crystal  symmetry  system  method  remark  result
CdO  -  sheet, -1.2% biaxial strain in its plane  DFT (LDA)  -  frequency of the highest optical mode at Γ in the computed cell 525.5 cm^-1
SnGe2SiO8  Imm2  -  rigid-ion Morse (force field)  -  frequency of the highest optical mode at Γ in the computed cell 969.1 cm^-1; energy relative to the ordered Cmmm structure -0.285 meV/atom
MnSe  R-3m  -2% equibiaxial strain in (11-20)  DFT-PBEsol  -  frequency of the highest optical mode at Γ in the computed cell 184.0 cm^-1; highest spin magnetic moment among all atomic sites 4.002 μ_B; E(ε) − E(0) 6.555 meV/atom; average of the two in-plane principal stresses (tension taken as positive) -2.889 GPa
NaBO2  Amm2  -  DFT-PBE  -  frequency of the highest optical mode at Γ in the computed cell 1563 cm^-1
MgO  -  sheet  DFT-PBE  -  frequency of the highest optical mode at Γ in the computed cell 638.0 cm^-1
rock-salt ScN  Fm-3m  -  DFT-PBEsol  -  frequency of the highest optical mode at Γ in the computed cell 534.6 cm^-1
W2ZrN3  Immm  -  SevenNet-0 (machine-learned potential)  doubtful: it relaxed to a cell whose proportions differ from the given one's by over 8%  frequency of the highest optical mode at Γ in the computed cell 589.5 cm^-1
In3PSb2  Cmmm  -  MACE-MPA-0 (machine-learned potential)  doubtful: the cell's symmetry or starting geometry may have kept it from a lower structure  frequency of the highest optical mode at Γ in the computed cell 189.4 cm^-1; energy relative to the ordered I4/mmm structure 20.98 meV/atom
In2MnZrTe4  I-42m  -  PET-OMat-S (machine-learned potential)  -  frequency of the highest optical mode at Γ in the computed cell 226.9 cm^-1
rock-salt InN  Fm-3m  -  MACE-MPA-0 (machine-learned potential)  -  frequency of the highest optical mode at Γ in the computed cell 436.7 cm^-1
Hg4SeTe2S  Aem2  -  PET-OMAD-S+D3(BJ) (machine-learned potential)  -  frequency of the highest optical mode at Γ in the computed cell 264.3 cm^-1; configurational energy relative to the ordered Pm structure containing 46% unlike pairs -0.155 meV/atom
NiO  -  two-dimensional crystal  MACE-MPA-0 (machine-learned potential)  -  frequency of the highest optical mode at Γ in the computed cell 335.4 cm^-1
FeSbO4  Cmmm  +2.4% [010] uniaxial strain  DFT-PBEsol  -  frequency of the highest optical mode at Γ in the computed cell 684.1 cm^-1; highest spin magnetic moment among all atomic sites 3.699 μ_B; E(ε) − E(0) 4.080 meV/atom; tension-positive uniaxial stress 4.700 GPa
GaSb  Pmmn  on the lattice of InSb  MACE-MPA-0 (machine-learned potential)  -  frequency of the highest optical mode at Γ in the computed cell 105.2 cm^-1
Tl2InSbS4  P-42m  -  DFT (LDA)  -  frequency of the highest optical mode at Γ in the computed cell 327.9 cm^-1; energy relative to the ordered I-42m structure 0.948 meV/atom
InAgS  Cmme  -  PET-MAD-S 1.6 (machine-learned potential)  -  frequency of the highest optical mode at Γ in the computed cell 336.3 cm^-1
rock-salt ZnO  -  -  DFT-PBE  -  frequency of the highest optical mode at Γ in the computed cell 483.8 cm^-1
MnS  R-3m  -  PET-OMat-S (machine-learned potential)  -  frequency of the highest optical mode at Γ in the computed cell 283.0 cm^-1
Fe  I4/mmm  -1.2% biaxial strain in the (110) plane  MEAM (force field)  -  frequency of the highest optical mode at Γ in the computed cell 248.7 cm^-1; E(ε) − E(0) 4.185 meV/atom; average of the two in-plane principal stresses (tension taken as positive) -4.322 GPa
HfWO5  Pmn21  -  PET-OMAD-S (machine-learned potential)  -  frequency of the highest optical mode at Γ in the computed cell 957.4 cm^-1